Crystal & Symmetry & System & Functional & Remark & Result \\
\hline
pristine β-Si$_{3}$N$_{4}$(10$\bar{1}$0) & - & surface N atom (bonded to H and 2 Si; donating an H bond to N; level with the adsorbate-free surface's top heavy atom) beside reacted Hf(NMe2)4 (split into C6H17HfN3 (on N and Si), H (on N) and C2H6N (on Si)), coverage 0.76 per nm² & HSE06 ΔSCF on r2SCAN+rVV10 geometries & its lab check passed, but had no case like this; other products may be lower & core-level N 1s binding energy (from the vacuum level of the adsorbate-free surface, calibrated to one measured line) 403.38 eV; core-level N 1s binding-energy shift (relative to the substrate's own line) -0.21 eV \\
Al,Sc-codoped polar orthorhombic (Pca2_1) Hf$_{0.5}$Zr$_{0.5}$O$_{2}$ with Al on 3.12% and Sc on 3.12% of the cation sites and compensating vacancies on 1.56% of the O sites & - & stress-free, one quasi-random Hf15Zr15AlScO63 cell, uniform polarization reversal with oxygen crossing the cation planes, through Pbcm & LDA & the same calculation in r2SCAN+rVV10 missed its lab check; real films switch at far lower fields & intrinsic coercive field from the path's steepest slope (forward) 14.6 MV/cm; intrinsic coercive field from the path's steepest slope (backward) 14.6 MV/cm \\
fluorinated α-Al$_{2}$O$_{3}$(0001) with 10.2 F/nm² & - & reaction Al(NMe2)2* + F* + HNMe2(g) → Al(NMe2)3* + HF(g) at a top Al atom (originally bonded to 3 F and 3 O), in a rebuilt form of the surface, 1.37 nm² cell & ωB97M-V//r2SCAN+rVV10 & not checked against measurements; a state may be metastable; the surface has many rebuilt forms, and lower ones may exist & reaction energy of the ligand's uptake 1.50 eV \\
one N atom on free-standing monolayer 1H-WS2 with one S vacancy in the upper face & - & where it lands from below & RPBE-D3(0) on r2SCAN+rVV10 geometries & - & net spin moment 1 μB \\
Si$_{4}$O$_{5}$N$_{2}$ on (001) silicon & - & N atom (bonded to 3 Si at 1.72 to 1.77 Å; 3.3 Å from the defect's centre; 4.0 Å into the amorphous Si4O5N2 from the interface) at an N dangling bond (backed by two Si) with S in place of the N (charge 0; 4.0 Å into the amorphous Si4O5N2 from the interface) in a stack & PBEsol ΔSCF on HSE06 geometries & atoms' shifts narrowly missed their lab check; one small model of the interface & core-level N 1s binding-energy shift (relative to the mean line inside the amorphous Si4O5N2 without the defect) -0.01 eV; initial-state part of the N 1s shift (relative to the mean line inside the amorphous Si4O5N2 without the defect) 0.24 eV; final-state (screening) part of the N 1s shift (relative to the mean line inside the amorphous Si4O5N2 without the defect) -0.25 eV \\
otherwise H-passivated (111) surface of Si & - & band of the scissor of BH2 bonded to Si (one mode per cell) at the reacting site after the step BH3(g) → BH2* + H* (at two neighbouring top atoms (bare Si and bare Si)), 1.2 nm² cell & rev-vdW-DF2 & not checked against measurements; the product may have lower forms & infrared intensity (per cell, field normal to the surface) 9.2 km/mol \\
wurtzite AlN & P63mc & Fe on Al's site, charge +1, spin 2, about C3v symmetry, nucleus: Al with 4 N at 1.89 Å, 5.01 Å from the atom with the most spin & r2SCAN on HSE06 geometries & - & quadrupole coupling eQVzz/h of ²⁷Al 0.46 MHz; net spin on the atom (in its Voronoi cell) 0.001 electrons \\
W substituting for Ir at the Σ3 (112)[1$\bar{1}$0] symmetric tilt grain boundary in IrAl with the CsCl structure & - & one solute atom per 0.88 nm² & RPBE & not checked against measurements & segregation energy from a substitutional site in bulk IrAl (negative if bound) (most stable site) -0.12 eV \\
diffusion of the pair of substitutional W and a vacancy on Ti sites in bulk C54 TiSi2 & - & - & RPBE & not checked against measurements & migration barrier 5.18 eV \\
Rh & Fm$\bar{3}$m & decohesion at a (111) layer of indium atoms substituting for rhodium, 4.0 In per nm² or 1 per 4 primitive cells of the plane, neutral cell, cut between atomic planes 2.19 Å apart & PBEsol on rescaled r2SCAN geometries & not checked against measurements; may be of another magnetic state & relaxed work of separation (both faces together) 4.09 J/m² \\
6-layer WSe$_{2}$ stacked AbA BcB CaC BcB AbA BcB from bottom to top & - & sites lettered from the bottom, anions in capitals & rev-vdW-DF2 & not checked against measurements; sensitive to the choice of valence shells & interlayer binding energy (per interface) 22.49 meV/Å² \\
uncovered (110) face of tungsten & - & N atom (bonded to 2 C and Ti, and to W of the surface; one of 3 alike) of intact adsorbed Ti(NMe2)4, coverage 0.88 per nm² & r2SCAN ΔSCF on r2SCAN+rVV10 geometries & not checked against measurements; at best metastable, as a reacted form is lower & core-level N 1s binding-energy shift (relative to N bonded to 2 C and Ti in gaseous Ti(NMe2)4, after adding the adsorbate-free surface's work function) 0.72 eV; initial-state part of the N 1s shift (relative to N bonded to 2 C and Ti in gaseous Ti(NMe2)4, after adding the adsorbate-free surface's work function) 2.73 eV; final-state (screening) part of the N 1s shift (relative to N bonded to 2 C and Ti in gaseous Ti(NMe2)4, after adding the adsorbate-free surface's work function) -2.01 eV \\
Ge4Se3S & P-1 & interstitial P, an ordered alloy & r2SCAN+rVV10 & the spin is unsure; a lower state may be missing & unpaired electrons (charge +3) 0.0; unpaired electrons (charge +2) 1; unpaired electrons (charge -1) 0.0; local moment on the P atom (charge +2, in its PAW sphere) 0.15 μB \\
reaction Ir(hfac)(CO)2(g) + 5/3 O3(g) → Ir(s) + 5/2 CF2O(g) + 2 CO2(g) + 5/2 CO(g) + HF(g) & - & hfac: hexafluoroacetylacetonate & optB88-vdW//rev-vdW-DF2 & this method missed its lab check, putting depositions too far uphill & electronic reaction energy -10.78 eV; reaction free energy with each gas at 1 bar (200 °C) -14.94 eV; reaction free energy with each gas at 1 bar (300 °C) -15.76 eV; reaction free energy with each gas at 1 bar (400 °C) -16.57 eV \\
breakdown of CH$_{2}$CC already adsorbed on Si/Ti-terminated Ti$_{5}$Si$_{3}$(0001) into CH$_{2}$* and C2* & - & - & harmonic transition-state theory on RPBE//rev-vdW-DF2 & the program warned about an electronic state & log10 of the forward rate constant in s⁻¹ (200 °C) 1.6; log10 of the forward rate constant in s⁻¹ (300 °C) 3.6; log10 of the forward rate constant in s⁻¹ (400 °C) 4.9 \\
Σ13 (320)[001] symmetric tilt grain boundary in fcc Cu & - & pulled along its normal at 0 K with the lateral lattice held, 50-site bicrystal 3.6 Å across at its narrowest with boundaries 13 Å apart, 450 eV cutoff, strain counted from the clean bicrystal's length, tension positive & r2SCAN & - & normal stress (at 13.5% strain) 15.3 GPa; normal stress (at 15% strain) 15.2 GPa \\
hydroxylated monoclinic HfO$_{2}$($\bar{1}$11) surface (2.3 terminal OH/nm², 2.3 bridging OH/nm²) & - & surface O atom (bonded to 3 Hf, and to Hf of the adsorbate; 1.4 Å below the adsorbate-free surface's top heavy atom) beside the adsorbed product of the step O-HfBr3* + H2O → O-HfBr2(OH)* + HBr (earlier: HfBr4 binds at O-H and loses Br as HBr), coverage 0.76 per nm² & r2SCAN on r2SCAN+rVV10 geometries & the product may have lower forms & Bader charge of O (ground state) -1.33 e; Bader charge of O (with the core hole, counting its charge) -0.82 e \\
A-La$_{2}$O$_{3}$ & - & Al-F pair (Al$_{La}$–F$_{O}$), charge 0, spin 1/2, on the O site with 6 La at a mean 2.73 Å, about C1 symmetry, nucleus: La with 7 O at 2.33 to 2.87 Å, 3.7 Å from the atom with the most spin & HSE06 & the cell is far too small for this state & net spin on the atom (in its Voronoi cell) 0.106 electrons; net s spin on the atom (in its PAW sphere) 0.001 electrons; net p spin on the atom (in its PAW sphere) 0.004 electrons; net d spin on the atom (in its PAW sphere) 0.045 electrons; net f spin on the atom (in its PAW sphere) 0.008 electrons \\
amorphous In-Ga-Zn-O (In:Ga:Zn = 2:1:1) & - & O atom (bonded to 1 In and 2 Ga at 1.85 to 2.20 Å), defect-free, quenched sample 8 & HSE06 on r2SCAN geometries & such values missed their lab check; a learned potential made the glass & quadrupole coupling C_Q of ¹⁷O 5.98 MHz \\
4H-SiC & - & Mg-vacancy pair (Mg$_{Si}$–Va$_{C}$), 4H polytype, charge 0, Cs symmetry & RPBE at r2SCAN's lattice & - & mean distance from Mg to 3 C neighbours (for the defect's Mg) 2.092 Å \\
Ta$_{2}$C & P$\bar{3}$m1 & vacancy-assisted Au migration, on Ta's site, paired with a vacancy of Ta & r2SCAN & - & Bader charge of Au (at the transition state) -1.01 e; magnetic moment of Au (at the transition state) 0 μB; relaxation volume (at the transition state) -2.6 Å³; shortest Au-C distance (at the transition state) 2.46 Å; shortest Au-Ta distance (at the transition state) 2.84 Å \\
short-circuited Pt(111)/Hf$_{0.5}$Zr$_{0.5}$O$_{2}$(111)/Pt(111) capacitor with the film in the ferroelectric Pca2_1 phase & - & 6 cation planes thick, ordered alloy, fcc Pt strained to fit the film, abrupt single-domain model, polarization counted from cubic fluorite, with Si in place of all the outermost cations at its top interface, polarized toward the top interface & PBEsol with a finer k-mesh on r2SCAN+rVV10 geometries & the same calculation in HSE06 missed its lab check; an electrode reconstructed; rough, as the potential in the film isn't linear & electron barrier (interface that the polarization points away from) 1.97 eV; electron barrier (interface that the polarization points toward) 1.55 eV; hole barrier (interface that the polarization points away from) 2.00 eV; hole barrier (interface that the polarization points toward) 2.41 eV \\
wurtzite ZnO & P6$_{3}$mc & Ag-Li pair (Ag$_{Zn}$–Li$_{i}$), charge 0, Cs symmetry & RPBE at r2SCAN's lattice & - & mean distance from Li to 2 O neighbours (for the defect's Li) 1.828 Å \\
a-SiO$_{2}$ on a-InGaZnO$_{4}$ & - & Si atom (bonded to 3 O at 1.56 to 1.59 Å; 4.1 Å from the defect's centre; 0.6 Å into the amorphous SiO2 from the interface) at an O vacancy with added S (charge +6; 2.8 Å into the amorphous InGaZnO4 from the interface) in a stack & HSE06 ΔSCF & atoms' shifts narrowly missed their lab check; one small model of the interface; includes a wider rearrangement of the stack; an unsure alignment; atoms move off their sites; the passivant doesn't stay bonded at the defect; the frozen core made Si's shifts 12% too large in test molecules & core-level Si 2p binding-energy shift (relative to the mean line inside the amorphous SiO2 without the defect) 1.41 eV \\
dissociation of adsorbed CH$_{3}$CH$_{2}$OH into adsorbed CH$_{2}$CH$_{2}$OH and H on Br-precovered Mo(110) (5.3 Br atoms per nm²) & - & 1.12 nm² cell & optB88-vdW//rev-vdW-DF2 & not checked against measurements; the layer rearranges into a higher form than its reference, and a lower one may exist & reaction energy (each species adsorbed separately) 0.06 eV \\
amorphous indium-gallium oxide (3:1 In:Ga) & - & O atom (bonded to 3 In and 1 Ga; 2.86 Å from the defect) at an O vacancy (charge 0; the missing O was bonded to 4 In; nearest metals In at 1.7 Å, In at 2.3 Å, In at 2.6 Å, In at 2.7 Å and Ga at 2.9 Å) & r2SCAN & such values missed their lab check; a learned potential made the glass; it may ionize in a larger cell & quadrupole coupling C_Q of ¹⁷O 3.44 MHz; field-gradient asymmetry η 0.50 \\
GaSe-like AlS monolayer supported on a polar α-In$_{2}$Se$_{3}$-like Ga$_{2}$S$_{3}$ monolayer & - & 1×1 on 1×1 cells, the polar layer strained to fit, the polar layer's dipole towards GaSe-type AlS, which lies on its fourfold side & optB86b-vdW & not checked against measurements & interlayer spacing between the facing atomic planes 3.150 Å; electrostatic potential step (vacuum above minus below) 1.463 V \\
α-BeO & - & B-H pair (B$_{Be}$–H$_{i}$), charge 0, atom: B with 1 H at 1.14 Å and 3 O at 1.51 to 1.52 Å, part of the defect & r2SCAN ΔSCF & such values missed their lab check, which had only other elements & core-level B 1s binding-energy shift (relative to B on Be's site at charge +1) -2.35 eV; initial-state part of the B 1s shift (relative to B on Be's site at charge +1) -1.99 eV; final-state (screening) part of the B 1s shift (relative to B on Be's site at charge +1) -0.36 eV \\
gaseous TeMe(OtBu)⁺ & - & doublet, cation of: (tert-butoxo)(methyl)tellurium & ωB97X-D3(BJ) & - & Hirshfeld charge on the Te atom 0.71 e; Hirshfeld charge on the methyl ligand 0.15 e; Hirshfeld charge on the tert-butoxo ligand 0.14 e; Hirshfeld spin population on the Te atom 0.75; Hirshfeld spin population on the methyl ligand 0.04; Hirshfeld spin population on the tert-butoxo ligand 0.21 \\
aqueous conversion of [Ce(C3H6NO2)(H2O)6]²⁺ (distorted dodecahedral, doublet, ligand bound by 2 carboxyl O) to [Ce(C3H6NO2)(H2O)6]²⁺ (capped trigonal prismatic, doublet, ligand bound by 1 carboxyl O) & - & ligand, in any protonation state: β-alaninate & ωB97M-V/SMD//B3LYP-D4 with no outer waters & not checked against measurements & standard Gibbs energy change at 25 °C 9.5 kJ/mol \\
clean TiN(100) & - & intact adsorbed MgCp2, coverage 0.86 per nm² & r2SCAN on r2SCAN+rVV10 geometries & partly dissociated, with a bond stretched by over 18% & work function with the adsorbate 3.00 eV \\
diffusion of the interstitial O along the (011) twin boundary in MnP-type NiSi & - & - & r2SCAN & not checked against measurements; some host atoms leave their sites in the lowest form & segregation energy from the same defect in bulk NiSi (negative if bound) -0.48 eV \\